Calculated properties

crystal & system & functional & remark & result \\
\hline
amorphous 59.1HfO$_{2}$-23.8SiO$_{2}$-13.5TiO$_{2}$-3.6Al$_{2}$O$_{3}$ (mol%) & - & r2SCAN with HSE06's shift & a learned potential made the glass & computed band gap energy by the Tauc method 4.459 eV; optical constant n at 633 nm 1.945 \\
a-Sb$_{24}$Ge$_{18}$S$_{58}$ & - & r2SCAN+rVV10 & a learned potential made the glass; this method failed its lab check; its conductivities tend to be low & thermal conductivity (Allen-Feldman, 600 K) 0.181 W/m-K \\
amorphous 35TiO$_{2}$-65TeO$_{2}$ (mol%) & - & r2SCAN+rVV10 & a learned potential made the glass & mass density (ρ) 5.003 g/cm3; Young's modulus (Y) 57.118 GPa; mean cation coordination number 4.547; average distance between bonded atoms 1.936 Å; formation energy -1.861 eV/atom \\
amorphous 49.6HfO$_{2}$-19.5La$_{2}$O$_{3}$-18Al$_{2}$O$_{3}$-12.8Y$_{2}$O$_{3}$ (mol%) & - & r2SCAN+rVV10 & a learned potential made the glass & κ$_{min}$ (Cahill-Pohl, 300 K) 0.90 W/m-K; Cahill-Pohl minimum thermal conductivity at high temperature 1.0 W/m-K; longitudinal sound velocity 5.07 km/s; S-wave velocity 2.60 km/s \\
amorphous Hf57La43 oxide & - & r2SCAN+rVV10 & a learned potential made the glass; this method failed its lab check; its conductivities tend to be low & thermal conductivity (Allen-Feldman, 600 K) 0.884 W/m-K \\
a-Si$_{42.86}$N$_{57.14}$ & point defect Fe$_{Si}$, mean over sites & HSE06 hybrid DFT & this method missed its lab check in oxides; a learned potential made the glass; only 3 of 6 sites gave a value & E$_{vert}$(0→-1) referenced to the valence band maximum 1.47 eV; 0 → -1 charge transition level below the conduction band bottom, atoms fixed in the relaxed structure of charge state 0 2.60 eV \\
amorphous 21.2Ta$_{2}$O$_{5}$-8.5TiO$_{2}$-70.3TeO$_{2}$ (mol%) & - & r2SCAN+rVV10 & a learned potential made the glass & c$_{v}$ (harmonic, 100 K) 0.160 J g⁻¹ K⁻¹; c$_{v}$ (harmonic, 150 K) 0.227 J g⁻¹ K⁻¹; c$_{v}$ (harmonic, 200 K) 0.278 J g⁻¹ K⁻¹; c$_{v}$ (harmonic, 250 K) 0.316 J g⁻¹ K⁻¹; c$_{v}$ (harmonic, 300 K) 0.344 J g⁻¹ K⁻¹; c$_{v}$ (harmonic, 400 K) 0.381 J g⁻¹ K⁻¹ \\
amorphous 48.4HfO$_{2}$-41.8ZrO$_{2}$-9.9Y$_{2}$O$_{3}$ (mol%) & - & r2SCAN+rVV10 & a learned potential made the glass & electronic dielectric constant ε$_{el}$ 4.46; zero-frequency dielectric constant 21.9 \\